In the lab, unstrained SiO2 (amorphous, vitreous silica) shows a static permittivity of 3.8 (293 K).
Q: What does r2SCAN give for coesite (SiO2) (space group C2/c) (+1.2% biaxial strain in the (100) plane)?
A: The static dielectric constant κ is 5.0.

Q: What does PBEsol give for tetragonal ordered In0.5Ga0.5BN2 (space group No. 121) (at 4.5 GPa)?
A: The lowest ω_opt(Γ) (< 0 if imaginary) is 208.7 cm^-1, the isotropic average of the lattice thermal conductivity tensor at 300 K is 45.69 W/mK, the phonon thermal conductivity perpendicular to the c-axis at 300 K is 46.70 W/mK, the κ_L along the c axis at 300 K is 43.69 W/mK and the directionally averaged lattice thermal conductivity at 300 K without isotope scattering is 46.68 W/mK.

Measurements on unstrained ZnO (P63mc) find a band gap of 3.3 eV (298 K).
Q: What does HSE06 give for ZnO (-2.4% biaxial strain in the (10-10) plane)?
A: The calculated E_g (direct) is 2.518 eV, the elastic strain energy is 8.432 meV atom⁻¹ and the mean biaxial stress (tension positive) is -4.682 GPa.

Task: estimate the PET-OMat-S (machine-learned potential) result for rhombohedral In3Al2N3P2 (space group No. 160).
Answer: mean atomic volume 17.5 A^3/atom

Task: estimate the LDA result for ScIr2Ga2 (space group I4/mmm).
Answer: calculated bandgap energy 0.00 eV

Q: What does r2SCAN give for BaSi2 (space group P4332)?
A: The lowest ω_opt(Γ) (< 0 if imaginary) is 58.05 cm^-1.

Task: estimate the BLYP result for tetragonal Ba4CdTe5 (space group No. 139).
Answer: hole effective mass (harmonic mean over directions) 0.644 m0

Task: estimate the HSEsol result for rhombohedral KBiSeTe (space group No. 160).
Answer: calculated bandgap energy 1.72 eV